Within DFT-PBEsol, a neutral H interstitial in AlGaN2 [Cm] (under -1% of biaxial strain in the (11-20) plane, 32-atom cell) is found to have a largest shift of a host atom of 0.522 Å.
An I-on-Te substitution (I$_{Te}$) (next to 3 Pt) in Pt$_3$HfSe$_4$Te$_4$ [P3, No. 143] (1 out of 12) was studied in r2SCAN+D3(BJ) (remark: doubtful), where its lattice constant c equals 5.832 Å, its mean distance from the doped site to its 3 nearest neighbours equals 2.706 Å and its change in volume per atom equals 0.128 %.
The (010) surface of NiPtGe$_2$ [Pmc2$_1$, No. 26] (film 11.9 angstroms in thickness) was studied in DFT-PBE, where its density of states within about 0.2 eV of the Fermi level equals 0.536 states/eV per atom.
Within DFT (LDA), In3P2As [Imm2] (remark: doubtful: the gap is so narrow that the bands may be crossed or inverted) is found to have a calculated smallest direct gap of 0.043 eV.
An atomically thin sheet of InTe [R3m, No. 160] (2-layer) was studied in vdW-DF-cx (remark: doubtful), where its ionization energy equals 5.15 eV.
Within DFT (LDA), the (010) surface of Ge$_2$N$_2$O [Cmc2$_1$, No. 36] (film 11.7 angstroms in thickness) is found to have an ionization energy of 6.93 eV.
The (001) surface of ThSb [Fm-3m] (9.4 Å film) was studied in DFT-PBEsol, where its work function equals 3.33 eV.
Within DFT-r2SCAN, a (0001)-oriented film of Ni (~12 Å thick, outermost Ni replaced by Cu) (remark: doubtful) is found to have a work function of 4.95 eV.